According to PET-OMat-S (machine-learned potential), the indium gallium aluminum antimonide InGaAlSb3 (P3m1) has a volume of 32.2 Å³/atom.

At the DFT (PBE) level, HfNi2Si2 (I4/mmm) (at 6 GPa) shows a calculated band gap of 0.00 eV.

According to Stillinger-Weber (force field), zinc blende ZnSe ((001) plane strained biaxially by +1%) has an energy relative to the unstrained cell of 1.319 meV/atom and a mean in-plane stress, positive in tension of 0.937 GPa.

According to DFT (PBEsol), the barium strontium hydride BaSrH4 (P4/mmm) (remark: without LO-TO splitting) has a highest zone-center phonon frequency of 959 cm-1.

According to RPBE, CuZnO2 (P3m1) has a formation energy of -0.84 eV/atom.

At the DFT (PBEsol) level, In2PAs (P-4m2) (uniaxial strain ∥ [001]: -1%) (remark: without LO-TO splitting) shows a highest zone-center phonon frequency of 298 cm-1.

At the DFT (PBEsol) level, HgZn3S3Se (P3m1) (uniaxial strain ∥ [1-100]: +3%) shows a volume of 21.7 Å³/atom.

At the HSE06@PBE level, CdB2ZrO6 (R-3) shows a calculated smallest direct gap of 6.005 eV.

At the rev-vdW-DF2 level, GeSb2Te4 (R-3m) shows a volume of 31.2 Å³/atom.

According to PET-MAD-S 1.6+D3(BJ) (machine-learned potential), cubic caesium lead fluoride has a formation energy of -2.74 eV/atom.

At the r2SCAN meta-GGA level, ZrGeO4 (zirconium orthogermanate) (P2_1) shows a density of 5.925 g/cm³, a mean distance to the nearest neighbour of 1.906 Å, a lattice constant a of 4.988 Å, a lattice constant b of 4.824 Å, a lattice constant c of 5.321 Å and a β of the conventional cell of 94.00 °.

At the DFT (PBE) level, the lithium manganese phosphide LiMnP2 (P2_1/c) shows a formation energy of -0.33 eV/atom.

At the HSEsol level, an ultrathin sheet of CoCl2 (cobaltous chloride) (uniaxially strained in-plane by +0.5%, normal to a shortest lattice vector) shows a calculated band gap of 3.96 eV.

At the rev-vdW-DF2 level, GeS (germanium(II) sulfide) (F-43m) shows an energy relative to the Pnma structure of 366.9 meV/atom.

At the SevenNet-l3i5 (machine-learned potential) level, Sr2PbGeO6 (Fm-3m) shows a formation energy of -1.90 eV/atom.

According to DFT (PBE), zinc blende beryllium telluride has a density of 4.981 g/cm³, a mean distance to the nearest neighbour of 2.455 Å, a lattice constant a of 5.669 Å and a mean distance from the Be site to its 4 nearest neighbours of 2.455 Å. When it is measured, the density is 5.09 g/cm³ (zincblende, calculated (X-ray) density) and a = 5.59 Å (zincblende).

According to PET-OMat-S (machine-learned potential), Ta3Zr3Sb2 (Pmm2) (remark: without LO-TO splitting) has a highest zone-center phonon frequency of 248 cm-1.

According to RPBE, an ultrathin sheet of HfSeTe (in-plane εxx = εyy = +4.8%) (remark: doubtful) has an ionization energy of 5.11 eV.

According to DFT-LDA, PdNiGeSi (Pm) (+1.8% [100]/[010] shear strain) has a density of states within about 0.2 eV of the Fermi level of 0.258 states/eV per atom, an energy relative to the unstrained cell of 1.398 meV/atom and a shear stress of 1.844 GPa.

At the DFT (PBE) level, the yttrium phosphide YP2 (P6/mmm) shows a density of states within about 0.2 eV of the Fermi level of 0.390 states/eV per atom and a mean Fermi velocity of 9.209 10⁵ m/s.

At the DFT (PBEsol) level, Ga3PAs2 (P6_3mc) ((10-10) plane strained biaxially by -0.8%) shows a mean electron effective mass of 0.15 m_e.

According to DFT (PBEsol), orthorhombic dicobalt phosphide (uniaxial strain ∥ [001]: -0.75%) has an energy relative to the unstrained cell of 0.565 meV/atom and a uniaxial stress, positive in tension of -2.196 GPa.

According to HSE06 hybrid DFT, Ga4NPAs2 (Cm) (remark: doubtful: the step to a band edge, which was taken from another method's bands, may not hold here) has a calculated band gap of 0.00 eV.

According to PBE+D3(BJ), ilmenite zinc tin trioxide has an energy relative to the R32 structure of -4.74 meV/atom.

According to DFT-LDA, the magnesium zinc oxide Mg5ZnO6 (R3) has a formation energy of -2.78 eV/atom.

According to r2SCAN meta-GGA, the barium zirconium titanium oxide Ba2ZrTiO6 (P4/mmm) has a formation energy of -3.54 eV/atom.

According to DFT (PBEsol), the lead bismuth telluride PbBi2Te4 (I-4m2) has a density of 7.695 g/cm³, a mean distance to the nearest neighbour of 3.102 Å, a lattice constant a of 6.263 Å, a lattice constant c of 12.50 Å and a mean distance from the Pb site to its 6 nearest neighbours of 3.146 Å. When PbBi2Te4 (trigonal, R-3m) is measured, the density is 7.93 g/cm³ (X-ray density).

At the DFT (PBE) level, K2GeBr6 (Fm-3m) (remark: doubtful) shows a hole mass (harmonic mean over directions) of 1.183 m_e.

According to GFN1-xTB (tight binding), SiC (carborundum) (P3m1) has a calculated smallest direct gap of 2.930 eV. Experiment gives SiC (3C, F-43m) a smallest direct gap of 6.0 eV (298 K).

At the MACE-MPA-0 (machine-learned potential) level, Ag3Cl2Br (P-6m2) shows a formation energy of -0.48 eV/atom.

According to DFT (PBEsol), TiHfO4 (Cmmm) has a lowest optical phonon at the zone centre (negative if imaginary) of -157.5 cm⁻¹, a mean electronic relative permittivity of 6.222 and a long-wavelength refractive index (mean over directions) of 2.494. In the lab, TiHfO4 (orthorhombic, Pbcn) shows a refractive index of 2.2 (film, at 550 nm, annealed, XPS Hf:Ti 0.38:0.62).

According to DFT (PBEsol), CoNbO2S2 (Pm) (P = 8 GPa) has a density of 5.497 g/cm³, a mean distance to the nearest neighbour of 1.963 Å and a mean distance from the Co site to its 6 nearest neighbours of 2.070 Å.